HSE06 with spin–orbit coupling run on In0.5625Al0.25Ga0.1875As/GaAs0.0625Sb0.9375 on InP(001) finished: CBM of GaAs0.0625Sb0.9375 relative to In0.5625Al0.25Ga0.1875As = 0.633 eV, VBM of In0.5625Al0.25Ga0.1875As relative to GaAs0.0625Sb0.9375 = -0.926 eV, theoretical energy gap of In0.5625Al0.25Ga0.1875As = 0.981 eV, theoretical energy gap of GaAs0.0625Sb0.9375 = 0.688 eV
HSE06 with spin–orbit coupling run on Zn0.3125Hg0.6875Te/Hg0.375Cd0.625S0.25Te0.75 interface grown on CdTe(001) finished: CBM of Hg0.375Cd0.625S0.25Te0.75 relative to Zn0.3125Hg0.6875Te = 0.0959 eV, VBM of Zn0.3125Hg0.6875Te relative to Hg0.375Cd0.625S0.25Te0.75 = 0.223 eV, theoretical energy gap of Zn0.3125Hg0.6875Te = 0.176 eV, theoretical energy gap of Hg0.375Cd0.625S0.25Te0.75 = 0.495 eV
a dielectric-dependent hybrid with spin–orbit coupling run on PbTiO3/CaHfO3 interface grown on GdScO3(001) (remark: this method failed a lab check: barrier for electrons) finished: CBM of CaHfO3 relative to PbTiO3 = 2.87 eV
HSE06 with spin–orbit coupling run on GaN/AlN interface grown on Al0.625Ga0.375N(10−10) finished: CBM of AlN relative to GaN = 1.21 eV, theoretical energy gap of GaN = 3.40 eV, theoretical energy gap of AlN = 5.53 eV; vs lab value: the interface of GaN with AlN: conduction band offset 2 eV (AlN's edge is the higher, ECR MBE film, in situ XPS)
HSE06 with spin–orbit coupling run on Sn0.125Ge0.875/Ge0.25Si0.75 interface grown on Si0.5Ge0.5(001) finished: CBM of Ge0.25Si0.75 relative to Sn0.125Ge0.875 = -0.346 eV, VBM of Sn0.125Ge0.875 relative to Ge0.25Si0.75 = 0.921 eV, theoretical energy gap of Ge0.25Si0.75 = 0.869 eV
HSE06 with spin–orbit coupling run on GaSb0.3125As0.6875/Al0.1875Ga0.8125As0.9375Sb0.0625 interface grown on AlAs0.875Sb0.125(001) finished: CBM of Al0.1875Ga0.8125As0.9375Sb0.0625 relative to GaSb0.3125As0.6875 = 0.0263 eV, VBM of GaSb0.3125As0.6875 relative to Al0.1875Ga0.8125As0.9375Sb0.0625 = 0.387 eV, theoretical energy gap of GaSb0.3125As0.6875 = 0.862 eV, theoretical energy gap of Al0.1875Ga0.8125As0.9375Sb0.0625 = 1.28 eV
HSE06 with spin–orbit coupling run on Ge0.4375Si0.5625/Si interface grown on Si0.75Ge0.25(001) finished: CBM of Si relative to Ge0.4375Si0.5625 = -0.307 eV, VBM of Ge0.4375Si0.5625 relative to Si = 0.333 eV, theoretical energy gap of Ge0.4375Si0.5625 = 0.936 eV, theoretical energy gap of Si = 0.961 eV
HSE06 with spin–orbit coupling run on In0.3125Ga0.6875As/AlAs0.4375Sb0.5625 on In0.375Al0.625As(001) finished: CBM of AlAs0.4375Sb0.5625 relative to In0.3125Ga0.6875As = 0.739 eV, VBM of In0.3125Ga0.6875As relative to AlAs0.4375Sb0.5625 = -0.0888 eV, theoretical energy gap of In0.3125Ga0.6875As = 0.719 eV, theoretical energy gap of AlAs0.4375Sb0.5625 = 1.37 eV
HSE06 with spin–orbit coupling run on Al0.125Ga0.875As0.375Sb0.625/Sn0.125Ge0.875 interface grown on ZnS0.375Te0.625(110) (remark: this method failed a lab check: barrier for electrons) finished: CBM of Sn0.125Ge0.875 relative to Al0.125Ga0.875As0.375Sb0.625 = -0.602 eV
HSE06 with spin–orbit coupling run on Ga0.0625In0.9375As/In0.75Al0.25As0.75Sb0.25 interface grown on In0.875Al0.125As(001) finished: CBM of In0.75Al0.25As0.75Sb0.25 relative to Ga0.0625In0.9375As = 0.384 eV, VBM of Ga0.0625In0.9375As relative to In0.75Al0.25As0.75Sb0.25 = -0.141 eV, theoretical energy gap of Ga0.0625In0.9375As = 0.322 eV, theoretical energy gap of In0.75Al0.25As0.75Sb0.25 = 0.565 eV
HSE06 with spin–orbit coupling run on GaAs0.5Sb0.5/Al0.3125Ga0.6875As0.9375Sb0.0625 on In0.05Ga0.95As(001) finished: CBM of Al0.3125Ga0.6875As0.9375Sb0.0625 relative to GaAs0.5Sb0.5 = -0.0202 eV, VBM of GaAs0.5Sb0.5 relative to Al0.3125Ga0.6875As0.9375Sb0.0625 = 0.703 eV, theoretical energy gap of GaAs0.5Sb0.5 = 0.863 eV, theoretical energy gap of Al0.3125Ga0.6875As0.9375Sb0.0625 = 1.55 eV
HSE06 with spin–orbit coupling run on In0.625Al0.25Ga0.125As/Al0.9375In0.0625As interface grown on InP(001) finished: CBM of Al0.9375In0.0625As relative to In0.625Al0.25Ga0.125As = 0.474 eV, VBM of In0.625Al0.25Ga0.125As relative to Al0.9375In0.0625As = 0.262 eV, theoretical energy gap of In0.625Al0.25Ga0.125As = 0.924 eV, theoretical energy gap of Al0.9375In0.0625As = 1.66 eV
HSE06 with spin–orbit coupling run on Ga0.0625In0.9375As/GaSb interface grown on In0.875Al0.125As(110) finished: CBM of GaSb relative to Ga0.0625In0.9375As = 1.01 eV, VBM of Ga0.0625In0.9375As relative to GaSb = -0.665 eV, theoretical energy gap of Ga0.0625In0.9375As = 0.333 eV, theoretical energy gap of GaSb = 0.674 eV
HSE06 with spin–orbit coupling run on GaN/Al0.875In0.125N interface grown on GaN(10−10) finished: CBM of Al0.875In0.125N relative to GaN = 0.519 eV, theoretical energy gap of GaN = 3.22 eV, theoretical energy gap of Al0.875In0.125N = 4.14 eV
HSE06 with spin–orbit coupling run on In0.5Al0.1875Ga0.3125As/In0.1875Al0.8125As0.9375Sb0.0625 interface grown on InP(001) finished: CBM of In0.1875Al0.8125As0.9375Sb0.0625 relative to In0.5Al0.1875Ga0.3125As = 0.589 eV, VBM of In0.5Al0.1875Ga0.3125As relative to In0.1875Al0.8125As0.9375Sb0.0625 = 0.137 eV, theoretical energy gap of In0.5Al0.1875Ga0.3125As = 0.931 eV, theoretical energy gap of In0.1875Al0.8125As0.9375Sb0.0625 = 1.66 eV
HSE06 with spin–orbit coupling run on In0.75Al0.25As0.875Sb0.125/Al0.75In0.25Sb interface grown on Al0.75In0.25Sb(110) finished: CBM of Al0.75In0.25Sb relative to In0.75Al0.25As0.875Sb0.125 = 1.45 eV, VBM of In0.75Al0.25As0.875Sb0.125 relative to Al0.75In0.25Sb = -0.122 eV, theoretical energy gap of In0.75Al0.25As0.875Sb0.125 = 0.0853 eV, theoretical energy gap of Al0.75In0.25Sb = 1.41 eV
HSE06 with spin–orbit coupling run on GaSb0.75As0.25/AlAs interface grown on In0.28Al0.72As(110) finished: CBM of AlAs relative to GaSb0.75As0.25 = 0.0663 eV, VBM of GaSb0.75As0.25 relative to AlAs = 1.36 eV, theoretical energy gap of GaSb0.75As0.25 = 0.471 eV, theoretical energy gap of AlAs = 1.90 eV
HSE06 with spin–orbit coupling run on In0.4375Ga0.5625As0.6875P0.3125/Ga0.625Al0.375As interface grown on GaAs(001) finished: CBM of Ga0.625Al0.375As relative to In0.4375Ga0.5625As0.6875P0.3125 = 0.460 eV, VBM of In0.4375Ga0.5625As0.6875P0.3125 relative to Ga0.625Al0.375As = 0.216 eV, theoretical energy gap of In0.4375Ga0.5625As0.6875P0.3125 = 1.14 eV, theoretical energy gap of Ga0.625Al0.375As = 1.81 eV
a dielectric-dependent hybrid with spin–orbit coupling run on PbTiO3/CaSn0.5Ge0.5O3 on CaTiO3(001) (remark: this method failed a lab check: barrier for electrons) finished: CBM of CaSn0.5Ge0.5O3 relative to PbTiO3 = 0.754 eV
HSE06 with spin–orbit coupling run on InP0.5625As0.4375/Al0.5In0.5As interface grown on InP(001) finished: CBM of Al0.5In0.5As relative to InP0.5625As0.4375 = 0.431 eV, VBM of InP0.5625As0.4375 relative to Al0.5In0.5As = 0.102 eV, theoretical energy gap of InP0.5625As0.4375 = 0.896 eV, theoretical energy gap of Al0.5In0.5As = 1.43 eV
HSE06 with spin–orbit coupling run on In0.1875Ga0.8125As0.0625Sb0.9375/In0.1875Al0.8125As0.1875Sb0.8125 interface grown on GaSb(001) finished: CBM of In0.1875Al0.8125As0.1875Sb0.8125 relative to In0.1875Ga0.8125As0.0625Sb0.9375 = 0.619 eV, VBM of In0.1875Ga0.8125As0.0625Sb0.9375 relative to In0.1875Al0.8125As0.1875Sb0.8125 = 0.457 eV, theoretical energy gap of In0.1875Ga0.8125As0.0625Sb0.9375 = 0.380 eV, theoretical energy gap of In0.1875Al0.8125As0.1875Sb0.8125 = 1.46 eV
HSE06 with spin–orbit coupling run on In0.125Al0.6875Ga0.1875N/GaN interface grown on In0.1875Ga0.8125N(0001) finished: CBM of GaN relative to In0.125Al0.6875Ga0.1875N = -0.435 eV, theoretical energy gap of GaN = 2.93 eV
HSE06 with spin–orbit coupling run on Ge0.03125Si0.96875/Si interface grown on Si0.71875Ge0.28125(001) finished: CBM of Si relative to Ge0.03125Si0.96875 = -0.0211 eV, VBM of Ge0.03125Si0.96875 relative to Si = 0.0120 eV, theoretical energy gap of Ge0.03125Si0.96875 = 0.949 eV, theoretical energy gap of Si = 0.940 eV
HSE06 with spin–orbit coupling run on MgTe0.75Se0.25/MgTe0.25Se0.75 interface grown on MgSe0.5Te0.5(001) finished: CBM of MgTe0.25Se0.75 relative to MgTe0.75Se0.25 = -0.341 eV, VBM of MgTe0.75Se0.25 relative to MgTe0.25Se0.75 = 0.359 eV, theoretical energy gap of MgTe0.75Se0.25 = 2.82 eV, theoretical energy gap of MgTe0.25Se0.75 = 2.84 eV